{"formula": "gaseous Mo(C4H6)(CO)3", "case": "name: (butadiene)tricarbonylmolybdenum", "xc": "binary-encounter-Bethe (BEB) theory on G0W0 levels//ωB97X-D3(BJ)", "remark": "not checked against measurements", "peak electron-impact TICS [Å²]": 26.0, "energy of the electron-impact ionisation cross-section maximum [eV]": 78}
{"formula": "α-cristobalite SiO2(101) at a hydroxyl coverage of 4.9 nm⁻² (one OH per silanol Si)", "case": "reaction O-AlEt2* + H2 → O-AlHEt* + C2H6 (co-reactant's ligand exchange; following O-H* + AlEt3 → O-AlEt2* + C2H6; the grafted Al is bonded to one O and one OH of the surface), 1.63 nm² supercell", "xc": "HSE06-D3(BJ)//r2SCAN+rVV10 with a ωB97M-V cluster correction", "remark": "r2SCAN+rVV10 missed its lab check on barriers", "activation energy Ea measured from the adsorbed state [eV]": 1.79, "TS energy relative to isolated reactants [eV]": 1.71, "ΔE‡_rev (adsorbed products → TS) [eV]": 1.63}
{"formula": "non-crystalline Ga-Zn oxide of metal composition Ga:Zn = 1:1", "case": "Zn atom (bonded to 4 O; 3.88 Å from the defect) at an O vacancy with one H 2.2 Å away (charge -1; as H on metal; the missing O was bonded to 1 Ga and 3 Zn; the metals nearest to the vacant site are Zn at 1.5 Å, Zn at 1.9 Å, Zn at 2.1 Å, Ga at 2.3 Å and Ga at 3.4 Å)", "xc": "DFT-r2SCAN", "remark": "such values missed their lab check; a learned potential made the glass; the structure isn't a minimum in HSE06; metals trap two of the electrons", "⁶⁷Zn NQCC (C_Q) [MHz]": 14.4, "quadrupolar asymmetry parameter ηQ": 0.28}
{"formula": "non-crystalline In-Ga oxide of metal composition In:Ga = 3:1", "case": "O atom (bonded to 3 In and 1 Ga; 3.79 Å from the defect) at interstitial H (charge -1; as H on metal; nearest metals Ga at 1.6 Å, In at 2.3 Å, In at 3.0 Å, Ga at 3.4 Å and In at 3.5 Å)", "xc": "HSE06 on r2SCAN geometries", "remark": "such values missed their lab check; a learned potential made the glass; usually not the lowest form at this charge; includes a lasting rearrangement of the glass", "¹⁷O quadrupolar coupling constant C_Q [MHz]": -3.23}
{"formula": "Y-doped antipolar orthorhombic Pbca HfO2 with 12.5% Y on the cation sites and 3.12% charge-compensating O vacancies on the O sites", "case": "epitaxially strained to the (001) plane of the polar phase at -2% biaxial strain, in its own lowest-energy orientation, single Hf28Y4O62 SQS", "xc": "r2SCAN+rVV10", "volume/cation [Å3]": 33.55, "mean of the two in-plane normal stresses (positive in tension) [GPa]": -1.9}
{"formula": "hydroxylated bixbyite In2O3(111), with 3.4 bridging OH per nm²", "case": "reaction O-InMe2* + OH → O-InMe(OH)* + Me (ligand's substitution by a radical; following O-H* + InMe3 → O-InMe2* + CH4; the grafted In is bonded to one O and one OH of the surface), 1.78 nm² cell", "xc": "HSE06-D3(BJ)//r2SCAN+rVV10", "remark": "not checked against measurements; other bonds change too", "ΔE_rxn from the separated reactants to the separated products [eV]": -0.99, "energy required to desorb the gaseous product [eV]": 0.19}
{"formula": "wet-etch step in which H3PO4 in water breaks the Si-O bond of the SiO2 cluster model SiF3-OSi(OH)3", "case": "no explicit water beyond the model, etchant concentration 1 mol·L⁻¹, associative mechanism", "xc": "ωB97M-V/SMD//B3LYP-D4", "remark": "this method missed its lab check; in ωB97M-V/SMD it lies below a neighboring minimum, so is no barrier from that side", "G(TS2) − G(separated reactants) for H transfer at 25 °C [kJ/mol]": 44.0}
{"formula": "glassy Zn2SiO4", "case": "reaction Si-O + H2 → Si-H + H-O of one molecule with one Si-O bond, for a representative 1.61 Å bond between the Si under attack (bound to 4 O) and the leaving-group O (bound to 1 Si and 2 Zn, at 118° and 148° to the bond)", "xc": "rev-vdW-DF2 on r2SCAN+rVV10 geometries", "remark": "the same calculation in r2SCAN+rVV10 missed its lab check on reaction energies; a learned potential made the glass; the search is unsure in glasses with a metal; reducing the cations instead may be far more favourable; the attacked bond doesn't fully break", "product-state energy with the free molecule plus empty glass as the zero of energy (negative = more stable) [eV]": 1.23}
{"formula": "FeAl", "sg": "Pm-3m", "case": "(211) surface, 16.2 Å slab, relaxed in the 1×1 cell, a cut that shares one atomic plane's atoms between the two sides, with Al outermost on one side and Fe on the other, on the side cut with Fe outermost, for the Fe atom 1.85 Å below the outermost atom", "xc": "DFT-r2SCAN", "remark": "a lower, probably false magnetic state was set aside", "out-of-plane displacement Δz from the bulk site (positive outward) [Å]": 0.01, "magnitude of the lateral shift from the unrelaxed bulk position [Å]": 0.04, "Bader charge [e]": -1.40, "shortest Fe-Fe interatomic distance [Å]": 2.055}
{"formula": "Si dangling bond (backed by two O and one Si) with added Br near the interface of SiO2 on Si(001) (model 2)", "case": "0.9 Å into the a-SiO2 from interface 1", "xc": "DFT-HSE06", "remark": "one site in one model; shallow levels aren't counted; a lower structure may be missing; its depth differs with its charge", "charge state stable for all Fermi levels in the Si band gap [e]": 0.00}
{"formula": "amorphous Ga-Zn oxide (Ga:Zn = 1:5)", "case": "O atom (bonded to 2 Ga and 1 Zn; 2.99 Å from the defect) at an O vacancy holding two H (charge 0; as two H on metals; the missing O was bonded to 2 Ga and 1 Zn; nearest metals Ga at 1.8 Å, Zn at 2.0 Å, Ga at 2.8 Å, Zn at 3.2 Å and Zn at 3.3 Å)", "xc": "DFT-r2SCAN", "remark": "such values missed their lab check; a learned potential made the glass; includes a lasting rearrangement of the glass", "¹⁷O quadrupolar coupling constant C_Q [MHz]": 5.69, "quadrupolar asymmetry parameter ηQ": 0.61}
{"formula": "gas-phase ion-pair formation e⁻ + Fe(C6H6)(C4H6) → Fe(C6H6)⁻ + 1,3-C4H6⁺ + e⁻", "case": "ligand: butadiene", "xc": "r2SCAN-D4//ωB97X-D3(BJ)", "remark": "not checked against measurements; the double hybrid and the other functionals disagree; a ground state's spin is unsure", "thermodynamic threshold (T = 0 K) [eV]": 10.73}
{"formula": "bare Ir(111)", "case": "C atom (bonded to 2 H, N and C) of intact adsorbed HNEtMe, coverage 0.98 per nm²", "xc": "RPBE ΔSCF on r2SCAN+rVV10 geometries", "remark": "its lab check passed, but had no case like this", "BE(C 1s) relative to the Fermi edge with single-line experimental calibration [eV]": 285.52}
{"formula": "non-crystalline In-Ga oxide of metal composition In:Ga = 1:2", "case": "O atom (neighbours Ga at 1.85 Å (which has 4 O), Ga at 1.92 Å (4 O), In at 2.11 Å (5 O); 2.26 Å from the defect) at an O vacancy (charge +2; the missing O was bonded to 1 In and 2 Ga; nearest metals Ga at 2.0 Å, Ga at 2.3 Å, In at 2.5 Å, Ga at 2.9 Å and Ga at 3.1 Å), convolved with a 1 eV broadening function, energies calibrated on the observed peak of ZnO", "xc": "LAK with a full core hole on r2SCAN geometries", "remark": "such values missed their lab check; a learned potential made the glass", "oxygen K-edge photoabsorption onset (defined by σ reaching 0.25 Mb) [eV]": 532.32, "center of mass of the O K-edge XAS spectrum between 528 and 548 eV [eV]": 538.44, "O K-edge NEXAFS peak position (1st of 4) [eV]": 533.7, "O K-edge photoabsorption peak location (no. 2 of 4) [eV]": 535.6, "hν at O K-edge XAS peak 3 of 4 [eV]": 538.4, "O K-edge XANES peak energy (peak 4 of 4) [eV]": 545.7}
{"formula": "(111) face of silicon with one OH grafted onto each outermost silicon atom", "case": "band of the O-H stretch of OH bonded to Hf and Si (2 modes per cell) at the reacting site after the step O-H* + HfCl4 → O-HfCl3* + HCl, cell area 1.2 nm²", "xc": "DFT-PBEsol", "remark": "an idealized termination; the product may have lower forms", "mean bond distance of the stretching bonds [Å]": 0.981}
{"formula": "gaseous BH3(PMe3)", "case": "name: trihydrido(trimethylphosphine)boron", "xc": "binary-encounter-Bethe (BEB) theory on G0W0 levels//ωB97X-D3(BJ)", "remark": "not checked against measurements", "Maxwellian-averaged ionization rate coefficient at an electron temperature of 2 eV [m³/s]": 3.8e-16, "Maxwellian-averaged ionization rate coefficient at an electron temperature of 3 eV [m³/s]": 3.3e-15, "Maxwellian-averaged ionization rate coefficient at an electron temperature of 5 eV [m³/s]": 2.3e-14, "Maxwellian-averaged ionization rate coefficient at an electron temperature of 10 eV [m³/s]": 1.2e-13}